Simulation summary

We ran r2SCAN+rVV10//rev-vdW-DF2 on the reaction of adsorbed Al(CH3)3F with adsorbed MoO2F to form adsorbed Al(CH3)2F and MoO2(CH3)F on Mo(110) (remark: the same calculation in rev-vdW-DF2 missed its lab check; close to its periodic image, so may depend on the cell's size; only an estimate, as no saddle converged) and found that its activation barrier from the separately adsorbed reactants is 0.11 eV.
We ran r2SCAN+rVV10//rev-vdW-DF2 on the surface reaction CH3C(C)C(C)CH2* + O* ⟶ CH3C(C)C(C)CH* + OH* on the Ru(10-11) slab (remark: the same calculation in rev-vdW-DF2 missed its lab check) and found that its activation barrier from the separately adsorbed reactants is 1.84 eV.